With PBE, we obtain for a neutral N vacancy (site 2 of 2) in orthorhombic MgSiN2 (space group Pna21) (32-atom cell, from the pure elements) (remark: doubtful: it includes the strain energy of another functional's geometry) a formation energy of 5.46 eV.

With PBEsol, we obtain for a neutral Si vacancy (next to 1 Si and 3 Sn) in Si2GeSn (space group P3m1) (36-atom cell, from the pure elements) a formation energy of 1.16 eV.

Calculations on a neutral vacant sulfur site in AgBiS2 (space group No. 166) (28-atom cell, chemical potentials of the pure elements) with PBE yield a formation energy of 1.40 eV.

Calculations on a neutral vacant potassium site (site 2 of 2) in K4NaCl5 (space group No. 71) (30-atom cell, chemical potentials of the pure elements) with PBEsol yield a formation energy of 5.25 eV.

Calculations on a neutral vacant tellurium site in WTaSe3Te (space group No. 156) (24-atom cell, chemical potentials of the pure elements) with SevenNet-0 (machine-learned potential) (remark: doubtful: it includes the strain energy of another functional's geometry) yield a formation energy of 0.95 eV.

Calculations on a neutral N interstitial in In2AlGaN4 (space group Pm) (32-atom cell, from the pure elements) with PBE yield a formation energy of 3.18 eV.

With PBEsol, we obtain for a neutral vacant copper site in CoCuAl4 (space group No. 123) (24-atom cell, chemical potentials of the pure elements) a formation energy of 0.78 eV.

With PBEsol, we obtain for a neutral N interstitial in PtCuAl3 (space group P3m1) (30-atom cell, from the pure elements) a formation energy of -0.16 eV.